Computed values

With revTPSS, we obtain for a neutral As vacancy (V_As) (site 2 of 2) in Ga2AlAsSb2 (Cm, monoclinic) (periodic cell with 36 atoms) a calculated gap between filled and empty levels of 0.000 eV.

Calculations on substitutional S on the N site (S_N) in Al6C3N2 (R-3m, rhombohedral) (sublattice concentration 1/6) with WC (remark: doubtful: the moment doesn't fit the electron count, so bands are partly filled on this k-mesh) yield a calculated gap between filled and empty levels of 0.000 eV.

Calculations on In3Ga2P4As (Cm, monoclinic) with RPBE yield a calculated gap between filled and empty levels of 0.039 eV.

With r²SCAN, we obtain for Sn substituting for Sb in Ga2PSb (P-4m2) (25% Sn) a calculated gap between filled and empty levels of 0.000 eV.

Calculations on substitutional C on the N site (C_N) (next to 3 In and 3 Y) in Y2ScInN4 (R3m, rhombohedral) (25% C-doped) with PBE (remark: doubtful: the moment doesn't fit the electron count, so bands are partly filled on this k-mesh) yield a calculated gap between filled and empty levels of 0.000 eV.

With rev-vdW-DF2, we obtain for Sn substituting for Bi (site 2 of 2) in Pb2Bi2Te5 (Cm) (1 in 8) a calculated gap between filled and empty levels of 0.000 eV.

With r²SCAN, we obtain for substitutional Mg on the Al site (Mg_Al) in Ga3AlN2P2 (P3m1, trigonal) (sublattice concentration 1/4) a calculated gap between filled and empty levels of 0.000 eV.

With SCAN, we obtain for a neutral Ag vacancy in Ag2CdO4 (I41/amd) (28-atom cell) a calculated gap between filled and empty levels of 0.000 eV.

With PBEsol, we obtain for Sn substituting for As (site 3 of 7) in Ga4Al3As7 (Cm) (1 in 21) a calculated gap between filled and empty levels of 0.000 eV.

With LDA, we obtain for zinc-blende GaAs (F-43m) a calculated gap between filled and empty levels of 0.196 eV.

Calculations on a neutral N interstitial (N_i) in zinc germanium dinitride (R3m, rhombohedral) (periodic cell with 28 atoms) with LDA (remark: doubtful: the moment doesn't fit the electron count, so bands are partly filled on this k-mesh) yield a calculated gap between filled and empty levels of 0.000 eV.

With HSE06, we obtain for Sr6Mg11AlSb12 (P31m, trigonal) (remark: doubtful: the moment doesn't fit the electron count, so bands are partly filled on this k-mesh) a calculated gap between filled and empty levels of 0.000 eV and a largest spin moment on one atom of 0.020 μB.

Calculations on substitutional P on the Te site (P_Te) in a sheet of platinum ditelluride (7.14% P-doped) with HSE06 yield a calculated gap between filled and empty levels of 0.494 eV, a net spin moment of the cell of 1 μB and a largest spin moment on one atom of 0.219 μB.

With HSEsol, we obtain for a neutral S vacancy in Ge4STe3 (Cm) (32-atom cell) a calculated gap between filled and empty levels of 0.094 eV.

With r2SCAN+D3(BJ), we obtain for a neutral Si vacancy (3-fold site) in SiC (C2/m) (48-atom cell) a calculated gap between filled and empty levels of 0.053 eV.

Calculations on substitutional As on the C site (As_C) (site 3 of 10) in TiSiC2 (Cm, monoclinic) (sublattice concentration 1/20) with HSEsol yield a calculated gap between filled and empty levels of 0.628 eV, a net spin moment of the cell of 1 μB and a largest spin moment on one atom of 0.112 μB.

With GFN1-xTB (tight binding), we obtain for a neutral C-on-Ge antisite (C_Ge) (site 2 of 3) in SnSi3CGe3 (P1, triclinic) (periodic cell with 32 atoms) a calculated gap between filled and empty levels of 0.000 eV.

Calculations on a neutral Ir-on-Ru antisite (Ir_Ru) in TiRuIrAl (Cmm2, orthorhombic) (32-atom supercell at +3.6% (110) epitaxial strain) with PBE yield a calculated gap between filled and empty levels of 0.000 eV.

Calculations on In2PAs (P3m1, trigonal) with PBEsol yield a calculated gap between filled and empty levels of 0.118 eV.

Calculations on substitutional P on the S site (P_S) in shandite Ni3Pb2S2 (12.5% P-doped) with PBE yield a calculated gap between filled and empty levels of 0.000 eV.

With PBEsol, we obtain for a neutral Pt vacancy in PtSiS (P213) (24-atom cell) a calculated gap between filled and empty levels of 0.350 eV.

With r²SCAN, we obtain for Sb substituting for Co in Cu2CoSnS4 (I-42m) (1 in 4) (remark: doubtful: the moment doesn't fit the electron count, so bands are partly filled on this k-mesh) a calculated gap between filled and empty levels of 0.000 eV.

Calculations on N substituting for Ge in GeSi7 (R3m) (1 in 4) with SCAN yield a calculated gap between filled and empty levels of 0.000 eV.

Calculations on substitutional P on the S site (P_S) in Sn2SSe3 (P3m1, trigonal) (sublattice concentration 1/4) with PBE+D3(BJ) yield a calculated gap between filled and empty levels of 0.000 eV.